Computed values

[DFT-r2SCAN] PuSnO (P4/nmm): cell volume per atom = 21 A^3/atom
[DFT-r2SCAN] HfNiAu (Cmcm): cell volume per atom = 16 A^3/atom
[r2SCAN+rVV10] Na2PbHgBr6 (R3): cell volume per atom = 31 A^3/atom
[DFT-r2SCAN] Sc2ZrCu (P4/mmm): cell volume per atom = 20 A^3/atom